DFT results

Na2BaSnBr6 (R3)
functional: PBEsol
shear modulus (Hill average): 5.35 GPa
Young's modulus (Hill average): 14.54 GPa
elastic constant C11: 24.83 GPa
elastic constant C12: 15.69 GPa
elastic constant C13: 13.59 GPa

rhombohedral CdAl4P4Te (No. 160)
functional: PBEsol
shear modulus (Hill average): 33.35 GPa
Young's modulus (Hill average): 87.14 GPa
elastic constant C11: 128.9 GPa
elastic constant C12: 48.87 GPa
elastic constant C13: 42.58 GPa
elastic constant C33: 149.8 GPa

CdHgZn2Se4 (P-42m)
functional: PET-OMat-S+D3(BJ) (machine-learned potential)
shear modulus (Hill average): 19.54 GPa
Young's modulus (Hill average): 52.40 GPa
elastic constant C11: 68.87 GPa
elastic constant C12: 46.45 GPa
elastic constant C13: 47.64 GPa
elastic constant C33: 72.93 GPa

trigonal Mg2LaAs2 (No. 164)
functional: SevenNet-l3i5 (machine-learned potential)
shear modulus (Hill average): 28.54 GPa
Young's modulus (Hill average): 73.51 GPa
elastic constant C11: 94.33 GPa
elastic constant C12: 38.89 GPa
elastic constant C13: 42.92 GPa
elastic constant C33: 82.02 GPa

orthorhombic Ba2HfOS3 (No. 71)
functional: MACE-MPA-0 (machine-learned potential)
shear modulus (Hill average): 26.69 GPa
Young's modulus (Hill average): 69.78 GPa
Poisson's ratio (Hill average): 0.307
longitudinal speed of sound in a polycrystal: 4.177 km/s
transverse speed of sound in a polycrystal: 2.204 km/s
elastic Debye temperature: 252.9 K

hexagonal Mg4Pt2GaSi (No. 187)
functional: PET-OMAD-S (machine-learned potential)
shear modulus (Hill average): 52.64 GPa
Young's modulus (Hill average): 133.2 GPa
elastic constant C11: 191.4 GPa
elastic constant C12: 90.77 GPa
elastic constant C13: 38.61 GPa
elastic constant C33: 151.5 GPa

trigonal SnSi5C6 (No. 156)
functional: PBEsol
shear modulus (Hill average): 156.4 GPa
Young's modulus (Hill average): 372.6 GPa
elastic constant C11: 429.6 GPa
elastic constant C12: 105.2 GPa
elastic constant C13: 60.27 GPa

monoclinic K2Pb2Se3 (No. 12)
functional: PBEsol
shear modulus (Hill average): 7.73 GPa
Young's modulus (Hill average): 20.50 GPa
Poisson's ratio (Hill average): 0.327
longitudinal speed of sound in a polycrystal: 2.511 km/s
transverse speed of sound in a polycrystal: 1.274 km/s

monoclinic K2TlIn3Br6 (No. 5)
functional: PET-OMat-S (machine-learned potential)
shear modulus (Hill average): 6.28 GPa
Young's modulus (Hill average): 16.55 GPa
highest zone-centre vibration of the computed cell: 112.1 cm⁻¹
energy of mixing from KTl2Br3 and KIn2Br3 in the Immm structure: 0.029 meV/atom
Poisson's ratio (Hill average): 0.318
longitudinal speed of sound in a polycrystal: 2.415 km/s

Rb2Cd2F4BrCl (I4mm)
functional: PET-MAD-S 1.6 (machine-learned potential)
shear modulus (Hill average): 6.77 GPa
Young's modulus (Hill average): 18.73 GPa
highest zone-centre vibration of the computed cell: 425.8 cm⁻¹
energy of mixing from RbCdF2Cl and RbCdF2Br in the P4mm structure: 2.759 meV/atom
Poisson's ratio (Hill average): 0.383
longitudinal speed of sound in a polycrystal: 2.938 km/s

monoclinic AlGa3Se2S2 (No. 6)
functional: PET-OMat-S+D3(BJ) (machine-learned potential)
shear modulus (Hill average): 19.97 GPa
Young's modulus (Hill average): 49.54 GPa
highest zone-centre vibration of the computed cell: 414.1 cm⁻¹
energy of mixing from Ga2SeS and Al2SeS in the P2/m structure: -10.74 meV/atom
Poisson's ratio (Hill average): 0.240

hexagonal SrRu2Ga3 (No. 191)
functional: PET-MAD-S 1.6 (machine-learned potential)
shear modulus (Hill average): 59.05 GPa
Young's modulus (Hill average): 150.1 GPa
elastic constant C11: 153.1 GPa
elastic constant C12: 57.81 GPa
elastic constant C13: 87.67 GPa
elastic constant C33: 256.0 GPa

rhombohedral MgGeO3 (No. 155)
functional: rigid-ion Morse (force field)
shear modulus (Hill average): 96.62 GPa
Young's modulus (Hill average): 249.2 GPa
elastic constant C11: 326.7 GPa
elastic constant C12: 139.2 GPa
elastic constant C13: 110.9 GPa
elastic constant C33: 401.6 GPa

tetragonal ZrMoN (No. 129)
functional: PET-OMat-S (machine-learned potential)
shear modulus (Hill average): 124.5 GPa
Young's modulus (Hill average): 316.4 GPa
elastic constant C11: 380.2 GPa
elastic constant C12: 153.8 GPa
elastic constant C13: 146.0 GPa
elastic constant C33: 419.4 GPa

hexagonal ScAl2B6 (No. 191)
functional: PET-OMat-S (machine-learned potential)
shear modulus (Hill average): 142.0 GPa
Young's modulus (Hill average): 346.7 GPa
elastic constant C11: 566.3 GPa
elastic constant C12: 110.5 GPa
elastic constant C13: 34.20 GPa
elastic constant C33: 411.9 GPa

monoclinic LuYO3 (No. 11)
functional: MACE-MPA-0 (machine-learned potential)
shear modulus (Hill average): 35.50 GPa
Young's modulus (Hill average): 92.64 GPa
Poisson's ratio (Hill average): 0.305
longitudinal speed of sound in a polycrystal: 4.506 km/s
transverse speed of sound in a polycrystal: 2.387 km/s
elastic Debye temperature: 311.2 K

orthorhombic BaIrRh (No. 74)
functional: MACE-MPA-0 (machine-learned potential)
shear modulus (Hill average): 33.72 GPa
Young's modulus (Hill average): 91.91 GPa
Poisson's ratio (Hill average): 0.363
longitudinal speed of sound in a polycrystal: 3.689 km/s
transverse speed of sound in a polycrystal: 1.712 km/s
elastic Debye temperature: 208.7 K

cubic TaNiCuAl (No. 216)
functional: EAM (force field)
shear modulus (Hill average): 21.71 GPa
Young's modulus (Hill average): 61.32 GPa
elastic constant C11: 119.7 GPa
elastic constant C12: 114.9 GPa
elastic constant C44: 61.33 GPa
Poisson's ratio (Hill average): 0.412

orthorhombic LuAgOS (No. 67)
functional: SevenNet-0 (machine-learned potential)
shear modulus (Hill average): 23.31 GPa
Young's modulus (Hill average): 64.53 GPa
Poisson's ratio (Hill average): 0.384
longitudinal speed of sound in a polycrystal: 3.935 km/s
transverse speed of sound in a polycrystal: 1.707 km/s
elastic Debye temperature: 222.5 K

orthorhombic Sc6Co3InGa2 (No. 65)
functional: r2SCAN
remark: doubtful
shear modulus (Hill average): 57.60 GPa
Young's modulus (Hill average): 142.0 GPa
highest zone-centre vibration of the computed cell: 270.3 cm⁻¹
energy of mixing from Sc2CoIn and Sc2CoGa in the P4/mmm structure: 12.53 meV/atom
Poisson's ratio (Hill average): 0.233
longitudinal speed of sound in a polycrystal: 5.526 km/s

trigonal SrNb2O6 (No. 162)
functional: PBEsol
shear modulus (Hill average): 42.28 GPa
Young's modulus (Hill average): 111.2 GPa
elastic constant C11: 233.8 GPa
elastic constant C12: 128.3 GPa
elastic constant C13: 54.22 GPa
elastic constant C33: 96.42 GPa

tetragonal CaMg2NSb (No. 123)
functional: PET-OMAD-S (machine-learned potential)
shear modulus (Hill average): 58.10 GPa
Young's modulus (Hill average): 137.3 GPa
elastic constant C11: 137.2 GPa
elastic constant C12: 60.86 GPa
elastic constant C13: 26.50 GPa
elastic constant C33: 146.2 GPa

tetragonal Cs2TeI4 (No. 139)
functional: PET-MAD-S 1.6 (machine-learned potential)
shear modulus (Hill average): 4.57 GPa
Young's modulus (Hill average): 11.28 GPa
elastic constant C11: 13.57 GPa
elastic constant C12: 4.83 GPa
elastic constant C13: 4.33 GPa
elastic constant C33: 10.31 GPa

orthorhombic CsKAgSb (No. 40)
functional: PET-OMat-S+D3(BJ) (machine-learned potential)
shear modulus (Hill average): 8.67 GPa
Young's modulus (Hill average): 22.26 GPa
highest zone-centre vibration of the computed cell: 189.0 cm⁻¹
energy of mixing from K2AgSb and Cs2AgSb in the Cmcm structure: 21.07 meV/atom
Poisson's ratio (Hill average): 0.283
longitudinal speed of sound in a polycrystal: 2.538 km/s